Calculated properties

monoclinic LuTaSe$_{4}$ (lutetium tantalum selenide) (No. 13); HSE; unit-cell parameter a: 6.470 Å; unit-cell parameter b: 6.941 Å; lattice parameter c: 6.725 Å; theoretical density: 7.593 g/cc; ⟨d$_{NN}$⟩: 2.560 Å; β (conventional cell): 103.4 degrees
monoclinic Cs$_{2}$TlInI$_{4}$ (cesium thallium indium iodide) (No. 10); PET-OMat-S (machine-learned potential); cell volume per atom: 52.1 A^3/atom
Fe2AsPTe2 (P-1); MACE-MPA-0 (machine-learned potential); modulus of rigidity (Hill average): 73.83 GPa; aggregate Young's modulus Y (VRH): 162.8 GPa; ω$_{max}$(Γ) of the simulation cell: 310.4 cm⁻¹; mixing enthalpy with respect to P21/c FePTe and P21/c FeAsTe: 3.696 meV/atom; ν$_{VRH}$: 0.102; aggregate compressional wave velocity V$_{P}$: 4.671 km s⁻¹
monoclinic Y-Au-Zn compound Y$_{2}$AuZn (No. 6); HSE; enthalpy of formation: -0.64 eV/atom
monoclinic W$_{2}$MoS$_{5}$Se (No. 8); rVV10; enthalpy of formation: -0.86 eV/atom
Sr5CaAg4Li2 (C2/m); PET-OMat-S (machine-learned potential) (remark: without LO-TO splitting); top zone-centre optical mode: 259 cm⁻¹
trigonal PbAl$_{2}$ZrO$_{6}$ (lead aluminum zirconium oxide) (No. 164); MACE-MPA-0 (machine-learned potential); c$_{44}$: 84.87 GPa; ν$_{VRH}$: 0.336; aggregate compressional wave velocity V$_{P}$: 5.808 km s⁻¹; shear sound speed (polycrystalline): 2.889 km s⁻¹; Debye temperature derived from elastic moduli: 416.2 K
trigonal CsCdTlCl$_{6}$ (cesium cadmium thallium chloride) (No. 149); rev-vdW-DF2; c$_{33}$: 12.31 GPa; c$_{44}$: 7.09 GPa; ν$_{VRH}$: 0.346; aggregate compressional wave velocity V$_{P}$: 2.481 km s⁻¹; shear sound speed (polycrystalline): 1.204 km s⁻¹; Debye temperature derived from elastic moduli: 123.3 K